cubic double perovskite Sr2AlSbO6; HSE06; theoretical least direct gap 4.24 eV; density 5.97 g/cm³; energy above competing phases -3 meV/atom
V3Ni7 (C2/m); r2SCAN; density 8.48 g/cm³; energy above competing phases 5 meV/atom; cohesive energy 4.88 eV/atom; states at Fermi level 0.58 per eV per atom
Y3In5 (Cmcm, No. 63); isotropic Eliashberg theory in r2SCAN; superconducting temperature by isotropic Eliashberg theory in r2SCAN, with any correction for spin-orbit coupling 0.1 K
Ca4BiBr5 (C2/m, No. 12); HSE06; volume 34.9 Å³/atom
Li8SiO6 (P63cm, No. 185); r2SCAN; lattice thermal conductivity in its best direction at 300 K by the Boltzmann equation in r2SCAN 9.06 W/(m K)
Sc6Mg2N (Fm-3m, No. 225); PBEsol; volume 20.6 Å³/atom
Mn2InMo3Se8 (R-3m); derived from Berry phases for the Born charges (r2SCAN); mean Born charge of In 3.45 e
Cu4AgSn (F-43m); r2SCAN; bulk modulus 124 GPa
WRu3 (P-6m2, No. 187); r2SCAN+rVV10; bulk modulus 336 GPa
La3BiO7 (Cmcm, No. 63); strained cells' levels (r2SCAN, without spin-orbit coupling); electrons' deformation potential 3.2 eV
Ag2In (P42/mnm, No. 136); Meep, on r2SCAN; wire-grid extinction ratio at 365 nm 20.4 dB; wire-grid transmittance at 365 nm 72 %
Tb2PtCu (P21/m, No. 11); r2SCAN (remark: 4f moments left out); net moment 0.00 μB/atom